Simulation summary

compound  symmetry  functional  result
K$_2$MgRuH$_6$  No. 164  r2SCAN  √⟨u_c²⟩ of H at 298 K 0.164 angstrom; root mean square atomic displacement (H, ⊥ c, 298 K) 0.192 angstrom
Y$_2$Ni$_2$In  No. 65  r2SCAN  u$_{rms}$(Y) along a at 298 K 0.087 angstrom; root mean square displacement (RMSD) of Y along the crystallographic b axis at 298 K 0.085 angstrom; √⟨u_c²⟩ of Y at 298 K 0.085 angstrom; u$_{rms}$(Ni) along a at 298 K 0.089 angstrom; root mean square displacement (RMSD) of Ni along the crystallographic b axis at 298 K 0.095 angstrom; √⟨u_c²⟩ of Ni at 298 K 0.099 angstrom
MnSiN$_2$ (manganese silicon nitride)  No. 33  r2SCAN  u$_{rms}$(N) along a at 298 K 0.066 angstrom; root mean square displacement (RMSD) of N along the crystallographic b axis at 298 K 0.064 angstrom; √⟨u_c²⟩ of N at 298 K 0.066 angstrom
6H-perovskite Ba$_3$TmRu$_2$O$_9$  -  r2SCAN  √⟨u_c²⟩ of Ba at 298 K 0.096 angstrom; root mean square atomic displacement (Ba, ⊥ c, 298 K) 0.085 angstrom; √⟨u_c²⟩ of Tm at 298 K 0.057 angstrom; root mean square atomic displacement (Tm, ⊥ c, 298 K) 0.060 angstrom; √⟨u_c²⟩ of Ru at 298 K 0.055 angstrom; root mean square atomic displacement (Ru, ⊥ c, 298 K) 0.057 angstrom
Ba$_4$AgAuO$_6$  No. 63  r2SCAN  u$_{rms}$(Ag) along a at 298 K 0.077 angstrom; root mean square displacement (RMSD) of Ag along the crystallographic b axis at 298 K 0.091 angstrom; √⟨u_c²⟩ of Ag at 298 K 0.099 angstrom; u$_{rms}$(Ba) along a at 298 K 0.078 angstrom; root mean square displacement (RMSD) of Ba along the crystallographic b axis at 298 K 0.096 angstrom; √⟨u_c²⟩ of Ba at 298 K 0.097 angstrom
CuHg$_2$AlTe$_4$  No. 31  r²SCAN+rVV10  u$_{rms}$(Al) along a at 298 K 0.123 angstrom; root mean square displacement (RMSD) of Al along the crystallographic b axis at 298 K 0.122 angstrom; √⟨u_c²⟩ of Al at 298 K 0.118 angstrom; u$_{rms}$(Te) along a at 298 K 0.127 angstrom; root mean square displacement (RMSD) of Te along the crystallographic b axis at 298 K 0.125 angstrom; √⟨u_c²⟩ of Te at 298 K 0.121 angstrom
DyCl3  Cmcm  r²SCAN+rVV10  u$_{rms}$(Dy) along a at 298 K 0.080 angstrom; root mean square displacement (RMSD) of Dy along the crystallographic b axis at 298 K 0.127 angstrom; √⟨u_c²⟩ of Dy at 298 K 0.096 angstrom; u$_{rms}$(Cl) along a at 298 K 0.106 angstrom; root mean square displacement (RMSD) of Cl along the crystallographic b axis at 298 K 0.120 angstrom; √⟨u_c²⟩ of Cl at 298 K 0.107 angstrom
ZnSeO$_3$ (zinc selenite)  No. 62  r2SCAN  u$_{rms}$(O) along a at 298 K 0.091 angstrom; root mean square displacement (RMSD) of O along the crystallographic b axis at 298 K 0.086 angstrom; √⟨u_c²⟩ of O at 298 K 0.086 angstrom
Cu2MgSiTe3S  Cm, No. 8  r²SCAN+rVV10  u$_{rms}$(Cu) along a at 298 K 0.131 angstrom; root mean square displacement (RMSD) of Cu along the crystallographic b axis at 298 K 0.131 angstrom; √⟨u_c²⟩ of Cu at 298 K 0.133 angstrom; u$_{rms}$(Mg) along a at 298 K 0.120 angstrom; root mean square displacement (RMSD) of Mg along the crystallographic b axis at 298 K 0.126 angstrom; √⟨u_c²⟩ of Mg at 298 K 0.139 angstrom
YPd2B2C  I4/mmm  r2SCAN  √⟨u_c²⟩ of Y at 298 K 0.095 angstrom; root mean square atomic displacement (Y, ⊥ c, 298 K) 0.080 angstrom; √⟨u_c²⟩ of Pd at 298 K 0.093 angstrom; root mean square atomic displacement (Pd, ⊥ c, 298 K) 0.067 angstrom; √⟨u_c²⟩ of B at 298 K 0.098 angstrom; root mean square atomic displacement (B, ⊥ c, 298 K) 0.091 angstrom
Gd$_3$FeAlS$_7$  No. 173  r2SCAN  √⟨u_c²⟩ of S at 298 K 0.092 angstrom; root mean square atomic displacement (S, ⊥ c, 298 K) 0.092 angstrom
AgSbTeO$_6$  No. 163  r2SCAN  √⟨u_c²⟩ of Ag at 298 K 0.110 angstrom; root mean square atomic displacement (Ag, ⊥ c, 298 K) 0.131 angstrom; √⟨u_c²⟩ of Sb at 298 K 0.101 angstrom; root mean square atomic displacement (Sb, ⊥ c, 298 K) 0.072 angstrom; √⟨u_c²⟩ of Te at 298 K 0.095 angstrom; root mean square atomic displacement (Te, ⊥ c, 298 K) 0.071 angstrom
Mg2VF6  P42/mnm  r²SCAN+U  √⟨u_c²⟩ of Mg at 298 K 0.072 angstrom; root mean square atomic displacement (Mg, ⊥ c, 298 K) 0.081 angstrom; √⟨u_c²⟩ of V at 298 K 0.067 angstrom; root mean square atomic displacement (V, ⊥ c, 298 K) 0.074 angstrom; √⟨u_c²⟩ of F at 298 K 0.085 angstrom; root mean square atomic displacement (F, ⊥ c, 298 K) 0.101 angstrom
Zr$_2$O(AsO$_4$)$_2$  No. 12  r2SCAN  u$_{rms}$(O) along a at 298 K 0.104 angstrom; root mean square displacement (RMSD) of O along the crystallographic b axis at 298 K 0.109 angstrom; √⟨u_c²⟩ of O at 298 K 0.110 angstrom
LiInMo3O8  P3m1  r²SCAN+U  √⟨u_c²⟩ of O at 298 K 0.069 angstrom; root mean square atomic displacement (O, ⊥ c, 298 K) 0.068 angstrom
Cs2NaCo(CN)6  P21/c  r2SCAN  u$_{rms}$(N) along a at 298 K 0.198 angstrom; root mean square displacement (RMSD) of N along the crystallographic b axis at 298 K 0.198 angstrom; √⟨u_c²⟩ of N at 298 K 0.197 angstrom